DFT results

Task: estimate the r2SCAN+rVV10 result for Ho-doped monoclinic ZrO₂ (P21/c) with Ho on 6.25% of cation sites and charge-compensating vacancies on 1.56% of O sites (no applied stress, one SQS realization with cell contents Zr₃₀Ho₂O₆₃).
Answer: effective coordination of Ho atoms 6.8, d_mean(Ho), bond length 2.271 Å, effective coordination of Zr atoms 6.6, d_mean(Zr), bond length 2.138 Å, effective coordination of O atoms 3.4 and d_mean(O), bond length 2.145 Å